DFT results

compound  symmetry  system  measured  functional  computed band-gap energy [eV]
SnMgF6  Fm-3m, No. 225  at 8 GPa  -  GLLB-SC  10.24
BiLi2NaI6  R3, No. 146  +3% biaxial strain in the (0001) plane, other dimensions held  -  HSE06 hybrid DFT  3.46
AuNiO2  R-3m  -  -  HSE06 hybrid DFT  0.00
ZnGeP2  P-4m2, No. 115  +3% biaxial strain in the (001) plane  unstrained ZnGeP2 (chalcopyrite, I-42d): band gap = 2.2 eV (0 K, direct)  HSE06 hybrid DFT  0.71
Ni2Pt7  P-31m, No. 162  at 7.5 GPa  -  HSEsol  0.00
Zn2NaRbP2  P-3m1, No. 164  -  -  HSE06 hybrid DFT  1.59
RhLiRb2F6  Fm-3m, No. 225  -  -  MS1  2.83
AlGa3BN5  R3m, No. 160  -  -  HSE06 hybrid DFT  3.77
Sr2Cu2CdO2Se2  I4/mmm  -  -  HSE06 hybrid DFT  1.19
Al4GaN5  Immm  -  -  HSE06 hybrid DFT  4.55
V3Te2  I4/mmm  -  -  HSEsol  0.00
Sb2Te2O7  C2/m  -  -  DD-r2SCANH+SOC  4.45